| crystal | space group | system | functional | remark | result |
|---|---|---|---|---|---|
| RuTi | Pm-3m | N at an interstitial site, p(N2) = 1 bar, compound formation neglected | PBEsol on rescaled r2SCAN geometries | not checked against measurements | log₁₀ solubility of N (N/host atomic ratio) at 800 °C -2.3 |
| Ti2AlC | P63/mmc | N at an interstitial site, in equilibrium with NH3 and H2 at 1 bar each, compound phases excluded | DFT (r2SCAN) | not checked against measurements; beyond the dilute limit, so only a formal value | log₁₀ solubility of N (N/host atomic ratio) at 100 °C 11.3; log₁₀ solubility of N (N/host atomic ratio) at 400 °C 6.6; log₁₀ solubility of N (N/host atomic ratio) at 800 °C 4.6 |
| NbC | Fm-3m | interstitial N, under 1 bar each of NH3 and H2, if no compound forms | PBEsol on rescaled r2SCAN geometries | not checked against measurements; the defect's cell may have distorted, which slightly raises its energy | log₁₀ solubility of N (N/host atomic ratio) at 100 °C -57.5; log₁₀ solubility of N (N/host atomic ratio) at 400 °C -30.7; log₁₀ solubility of N (N/host atomic ratio) at 800 °C -18.1 |
| tungsten silicide | I4/mmm | N at an interstitial site, in equilibrium with NH3 and H2 at 1 bar each, compound phases excluded | PBEsol on rescaled r2SCAN geometries | not checked against measurements | log₁₀ solubility of N (N/host atomic ratio) at 100 °C -48.0; log₁₀ solubility of N (N/host atomic ratio) at 400 °C -26.1; log₁₀ solubility of N (N/host atomic ratio) at 800 °C -15.8 |
| Ta2AlC | P63/mmc | N at an interstitial site, p(N2) = 1 bar, compound formation neglected | RPBE on rescaled r2SCAN geometries | not checked against measurements; beyond the dilute limit, so only a formal value | log₁₀ solubility of N (N/host atomic ratio) at 100 °C 7.3; log₁₀ solubility of N (N/host atomic ratio) at 400 °C 1.7; log₁₀ solubility of N (N/host atomic ratio) at 800 °C -0.8 |